First-principles data

tetragonal (P42/nmc) ZrO2 with In on 6.25% of the cation sites and compensating vacancies on 1.56% of the O sites, stress-free, one quasi-random Zr30In2O63 cell by LDA (remark: the same calculation in r2SCAN+rVV10 missed its lab check) => energy relative to the polar o-phase (Pca2_1) -3.7 meV per formula unit